Within an optimally tuned hybrid, Li₂Mg(CO₃)₂ (#2) is found to have a calculated energy band gap of 9.60 eV. UScTc₂ (#166) was studied in r²SCAN, where its mean atomic volume equals 18.8 Å3/atom. double perovskite Ba₂EuNbO₆ (#225) was studied in GGA-PBE, where its mean atomic volume equals 15.8 Å3/atom. Within r²SCAN, Li₈Ba₂Cd₉ (#166) is found to have a total magnetic moment per atom of 0.05 Bohr magnetons per atom. LaZnSn (#187) (compare: structure) was studied in LDA against the same structure, where its LDA energy above the lower-energy polymorph in the trial report equals 32 meV/atom. Cs₈Co₂S₅I₃ (#8) was studied in r2SCAN+rVV10, where its ρ equals 3.86 g cm⁻³, its energy relative to competing phases equals 83 meV/atom and its cohesive energy (E_coh) equals 3.24 eV per atom. CrHfTaO6 (P42nm) was studied in GGA-PBE, where its maximum local moment m_max equals 2.38 μB, its net magnetization equals 0.00 T and its ferromagnetic stabilization energy relative to the lowest competing magnetic order equals -3 meV per magnetic atom. Ra2SrTe6 (I422) was studied in r2SCAN+rVV10, where its mean atomic volume equals 39.1 Å3/atom.